crystal, symmetry, case, functional, calculated E_gap [eV]
LiGaSSe, P3m1, "+2% (0001) biaxial strain, out-of-plane dimension fixed", LDA, 0.0